| formula | space group | case | functional | remark | result |
|---|---|---|---|---|---|
| Ta2P3 | P-6m2 | on the lattice of Mo2P3 | DFT-PBEsol | without LO-TO splitting | highest zone-center phonon 646 cm⁻¹ |
| trigonal BaPtSO6 | P312 | - | DFT (r2SCAN) | - | hole mass (harmonic mean over directions) 3.003 m_e |
| Cu2GeSeTe2 | Cm | - | DFT-PBEsol | - | volume 24.4 Å³ per atom |
| monoclinic ordered YTa0.5Nb0.5Se4 | C2 | - | DFT-PBEsol | - | volume 23.9 Å³ per atom |